First-principles data

* La2PdPt3Sn2 [P3m1]: r2SCAN absorption of a small sphere in water (400 to 700 nm) 20 μm²/μm³, absorption of a small sphere in water (700 to 1350 nm) 8.6 μm²/μm³
* AlAu2Ca2 [C2/c, #15]: r2SCAN absorption of a small sphere in water (400 to 700 nm) 31 μm²/μm³, absorption of a small sphere in water (700 to 1350 nm) 4.3 μm²/μm³
* GeP3Te3Y8 [R-3m, #166]: r2SCAN+rVV10 absorption of a small sphere in water (400 to 700 nm) 12 μm²/μm³, absorption of a small sphere in water (700 to 1350 nm) 12 μm²/μm³
* GaMgRh2 [P4/mmm, #123]: r2SCAN absorption of a small sphere in water (400 to 700 nm) 18 μm²/μm³, absorption of a small sphere in water (700 to 1350 nm) 7.7 μm²/μm³
* AuHfNTi [Cmcm, #63]: r2SCAN absorption of a small sphere in water (400 to 700 nm) 15 μm²/μm³, absorption of a small sphere in water (700 to 1350 nm) 4.7 μm²/μm³
* La4PdPTe2 [P2/m]: r2SCAN+rVV10 absorption of a small sphere in water (400 to 700 nm) 12 μm²/μm³, absorption of a small sphere in water (700 to 1350 nm) 13 μm²/μm³
* Ir2Pt [I4/mmm, #139]: r2SCAN absorption of a small sphere in water (400 to 700 nm) 7.6 μm²/μm³, absorption of a small sphere in water (700 to 1350 nm) 1.6 μm²/μm³
* Au2BaGaGe [P4/nmm, #129]: r2SCAN absorption of a small sphere in water (400 to 700 nm) 22 μm²/μm³, absorption of a small sphere in water (700 to 1350 nm) 6.5 μm²/μm³
* CuGaO2 [I-42d, #122]: r2SCAN absorption of a small sphere in water (400 to 700 nm) 7.1 μm²/μm³, absorption of a small sphere in water (700 to 1350 nm) 10 μm²/μm³
* Ni3Zn2As [R-3m]: r2SCAN absorption of a small sphere in water (400 to 700 nm) 18 μm²/μm³, absorption of a small sphere in water (700 to 1350 nm) 4.3 μm²/μm³
* Al4Pd2Sc3 [C2/m, #12]: r2SCAN absorption of a small sphere in water (400 to 700 nm) 21 μm²/μm³, absorption of a small sphere in water (700 to 1350 nm) 5.3 μm²/μm³
* LaZrNbN3 [P21/m]: r2SCAN absorption of a small sphere in water (400 to 700 nm) 13 μm²/μm³, absorption of a small sphere in water (700 to 1350 nm) 7.9 μm²/μm³
* Cr2AlC [R3m]: r2SCAN absorption of a small sphere in water (400 to 700 nm) 11 μm²/μm³, absorption of a small sphere in water (700 to 1350 nm) 4.9 μm²/μm³
* B2Mg2Rh5Ti [P4/mbm, #127]: r2SCAN absorption of a small sphere in water (400 to 700 nm) 12 μm²/μm³, absorption of a small sphere in water (700 to 1350 nm) 6.5 μm²/μm³
* CaMg2Y [Fm-3m, #225]: r2SCAN absorption of a small sphere in water (400 to 700 nm) 29 μm²/μm³, absorption of a small sphere in water (700 to 1350 nm) 8.1 μm²/μm³
* Ba3Sr2In4 [P-3m1]: r2SCAN absorption of a small sphere in water (400 to 700 nm) 28 μm²/μm³, absorption of a small sphere in water (700 to 1350 nm) 6.5 μm²/μm³
* Au2BiSb [R-3m]: r2SCAN+rVV10 absorption of a small sphere in water (400 to 700 nm) 6.7 μm²/μm³, absorption of a small sphere in water (700 to 1350 nm) 2.0 μm²/μm³
* Sr2Pd3AuAl4 [P-4m2]: r2SCAN absorption of a small sphere in water (400 to 700 nm) 34 μm²/μm³, absorption of a small sphere in water (700 to 1350 nm) 3.8 μm²/μm³
* AgBi2Pd9 [P4/mmm, #123]: r2SCAN absorption of a small sphere in water (400 to 700 nm) 14 μm²/μm³, absorption of a small sphere in water (700 to 1350 nm) 3.0 μm²/μm³
* GeS3Si2Y6 [C2/m, #12]: r2SCAN absorption of a small sphere in water (400 to 700 nm) 17 μm²/μm³, absorption of a small sphere in water (700 to 1350 nm) 7.7 μm²/μm³
* Ag3Ca2Ga4In [P-4m2, #115]: r2SCAN absorption of a small sphere in water (400 to 700 nm) 23 μm²/μm³, absorption of a small sphere in water (700 to 1350 nm) 4.6 μm²/μm³
* Ag2Au2Ga3 [C2/m]: r2SCAN absorption of a small sphere in water (400 to 700 nm) 13 μm²/μm³, absorption of a small sphere in water (700 to 1350 nm) 3.2 μm²/μm³
* LaSbSc [P4/nmm, #129]: r2SCAN+rVV10 absorption of a small sphere in water (400 to 700 nm) 15 μm²/μm³, absorption of a small sphere in water (700 to 1350 nm) 7.7 μm²/μm³
* InSc2Te4 [Cmcm, #63]: r2SCAN+rVV10 absorption of a small sphere in water (400 to 700 nm) 11 μm²/μm³, absorption of a small sphere in water (700 to 1350 nm) 3.1 μm²/μm³